Task: estimate the r²SCAN result for ZnIn2PbAs4 (space group I-42m, no. 121) (remark: without LO-TO splitting).
Answer: maximum zone-center phonon frequency (no LO-TO splitting) 227 cm⁻¹